DFT results

When the band of the antisymmetric deformation of CH3 bonded to C (mixed with the scissor of CH2 bonded to C and N; antisymmetric deformation of CH3 bonded to N; 7 modes per cell) at the reacting site after the step N-H* + Hf(NEtMe)4 → N-Hf(NEtMe)3* + HNEtMe on α-cristobalite SiO2(101) with 4.9 NH2 per nm² (1.6 nm² cell) is calculated with r²SCAN+rVV10 (remark: one of several forms of this termination; the product may have lower forms), the contribution of the assigned motion to the band is 57 %.